DFT results

crystal  space group  theory  remark  result
Lu3H3I2ClBr3  Cm, No. 8  r2SCAN+D3(BJ)  -  hole effective mass (harmonic mean over directions) 1.531 m0
Sn2NiF6  P-3, No. 147  BEEF-vdW  doubtful  hole effective mass (harmonic mean over directions) 4.209 m0
Ga4Al3N7  R3m, No. 160  DFT-PBEsol  -  hole effective mass (harmonic mean over directions) 0.589 m0; VRH shear modulus G 110.6 GPa; Young's modulus (Voigt–Reuss–Hill average) 278.9 GPa; C11 376.5 GPa; C12 119.0 GPa
CsK2AgO2  I4/mmm, No. 139  v2-sregTM  -  hole effective mass (harmonic mean over directions) 2.343 m0
ordered ZrS1.75Te0.25  R3m, No. 160  BLYP  -  hole effective mass (harmonic mean over directions) 0.665 m0
Ti2N2O  I4/mmm, No. 139  v2-sregTM  doubtful  hole effective mass (harmonic mean over directions) 0.544 m0
Cu2SiSe2Te  Imm2, No. 44  DFT (r2SCAN)  -  hole effective mass (harmonic mean over directions) 0.225 m0
KMgSbCl6  P312, No. 149  DFT-PBEsol  doubtful  hole effective mass (harmonic mean over directions) 8.274 m0
Gd3RbTl2S6  C2/m  DFT-PBEsol  -  hole effective mass (harmonic mean over directions) 0.462 m0; VRH shear modulus G 27.60 GPa; Young's modulus (Voigt–Reuss–Hill average) 69.44 GPa; frequency of the highest optical mode at Γ in the computed cell 260.6 cm-1; largest local spin magnetic moment μ_spin 6.922 μ_B; enthalpy of mixing ΔH_mix from the R-3m end members GdTlS2 and GdRbS2 -2.625 meV atom⁻¹
ordered Mg0.8Zn0.2O  Immm, No. 71  SCAN  doubtful  hole effective mass (harmonic mean over directions) 2.094 m0
PbMgSnTe3  Imm2, No. 44  MVS  doubtful  hole effective mass (harmonic mean over directions) 0.254 m0
Sn3As2Se3S3  P1, No. 1  DFT (r2SCAN)  -  hole effective mass (harmonic mean over directions) 0.232 m0; frequency of the highest optical mode at Γ in the computed cell 352.3 cm-1; enthalpy of mixing ΔH_mix from the P-3 end members Sn3As2S6 and Sn3As2Se6 0.480 meV atom⁻¹
Au3NbS3Te  R3m, No. 160  MS1  -  hole effective mass (harmonic mean over directions) 0.439 m0
GaAlBN3  Imm2, No. 44  MN15-L  -  hole effective mass (harmonic mean over directions) 0.626 m0
ZrIrBi  F-43m, No. 216  TASK  -  hole effective mass (harmonic mean over directions) 0.160 m0
ordered Si0.3Ge0.7  R3m, No. 160  DFT-PBEsol  doubtful: the gap is so narrow that the bands may be inverted  hole effective mass (harmonic mean over directions) 0.077 m0
PtTeCl2  P21/m, No. 11  rVV10  -  hole effective mass (harmonic mean over directions) 1.259 m0; VRH shear modulus G 10.91 GPa; Young's modulus (Voigt–Reuss–Hill average) 28.71 GPa; VRH Poisson's ratio 0.316
RbIrS2  R-3m, No. 166  DFT (LDA)  -  hole effective mass (harmonic mean over directions) 0.759 m0
SbAsTe2Se  Cm, No. 8  r2SCAN+D3(BJ)  -  hole effective mass (harmonic mean over directions) 0.211 m0; frequency of the highest optical mode at Γ in the computed cell 232.1 cm-1; enthalpy of mixing ΔH_mix from the C2/m end members SbAsTe3 and SbAsSe3 -4.519 meV atom⁻¹
Rb2CdF4  I4/mmm  WC  -  hole effective mass (harmonic mean over directions) 0.987 m0
NbRuP  F-43m, No. 216  AK13  -  hole effective mass (harmonic mean over directions) 0.648 m0
MgZn4Se3Te2  R3m, No. 160  DFT-PBEsol  -  hole effective mass (harmonic mean over directions) 0.237 m0; VRH shear modulus G 22.17 GPa; Young's modulus (Voigt–Reuss–Hill average) 58.50 GPa; C11 90.68 GPa; C12 38.27 GPa
Sc2In2Ga3N7  R3m, No. 160  optPBE-vdW  -  hole effective mass (harmonic mean over directions) 0.596 m0
In2ZrCl6  P-3m1  DFT (LDA)  -  hole effective mass (harmonic mean over directions) 0.716 m0
CuNO3  R-3c, No. 167  DFT (r2SCAN)  -  hole effective mass (harmonic mean over directions) 2.107 m0
Al4Te2SeS  R3m, No. 160  r2SCAN+rVV10  -  hole effective mass (harmonic mean over directions) 0.465 m0
Ba3SiSe5  I4/mcm, No. 140  r2SCAN+D3(BJ)  -  hole effective mass (harmonic mean over directions) 0.554 m0
Cs2TeF4Br2  I4/mmm  hybrid DFT (HSE06)  doubtful  hole effective mass (harmonic mean over directions) 1.180 m0
MgCdZn2Te4  R3m, No. 160  r2SCAN+D3(BJ)-ATM  -  hole effective mass (harmonic mean over directions) 0.309 m0
Ga2Al2S2TeSe3  P1  DFT-PBEsol  -  hole effective mass (harmonic mean over directions) 0.451 m0; VRH shear modulus G 20.23 GPa; Young's modulus (Voigt–Reuss–Hill average) 49.78 GPa; frequency of the highest optical mode at Γ in the computed cell 464.1 cm-1; enthalpy of mixing ΔH_mix from the Cc end members GaAlSSe2 and GaAlSTe2 2.968 meV atom⁻¹; VRH Poisson's ratio 0.230
Ca2SnGeAs4  I-4, No. 82  TM  doubtful: it relaxed to a cell whose proportions differ from the given one's by over 8%  hole effective mass (harmonic mean over directions) 0.213 m0
KAlSe2  I4/mcm, No. 140  mTASK  doubtful  hole effective mass (harmonic mean over directions) 1.339 m0